Calculated properties

Q: What does v2-sregTM give for a (10-10)-oriented slab of In2Sc3Mg (about 9 Å thick ({211} on the underlying cubic axes), with Pb for the outermost In)?
A: The vacuum work function is 3.62 eV.